Compound & Space group & Case & Functional & Remark & Result \\
\hline
tetragonal Mg3SnSe4 & I-42m & - & DFT (LDA) & doubtful: it includes the strain energy of another functional's geometry & E_form -0.9 eV/atom \\
tetragonal Tl3BiSe4 & I4/mmm & - & HSEsol & - & electronic DOS in a window of about ±0.2 eV centered on the Fermi energy 0.401 states/eV per atom \\
tetragonal K2CdSnS4 & I-42m & under an applied pressure of 1.5 GPa & DFT (PBEsol) & - & lowest zone-center optical phonon frequency (negative if imaginary) 68.66 cm^-1; mean electronic dielectric constant ε∞ 5.381; mean long-wavelength refractive index 2.320; Δn (ne − no) 0.312 \\
Heusler Co2MnSb & Fm-3m & - & SCAN+rVV10 & - & net magnetic moment μ 1.5 μB/atom \\
tetragonal Mg2ZnHgS4 & P-42m & - & DFT (PBEsol) & - & elastic stiffness coefficient c13 54.34 GPa; elastic stiffness coefficient c33 75.97 GPa; elastic stiffness coefficient c44 28.49 GPa; νH 0.354; longitudinal wave velocity of the polycrystalline aggregate 4.665 km/s; vt (polycrystal) 2.216 km/s \\
tetragonal NbSbO5 & P4/n & - & r2SCAN+rVV10 & - & calculated Eg (direct) 3.053 eV \\
orthorhombic InAlPSb & Pmm2 & under an applied pressure of 1.5 GPa & HSE03 & - & calculated Eg (direct) 0.771 eV \\
orthorhombic AgGeNO & Pmmn & - & hybrid DFT (HSE06) & doubtful: it relaxed to a cell whose proportions differ from the given one's by over 8% & bulk modulus B0 115 GPa \\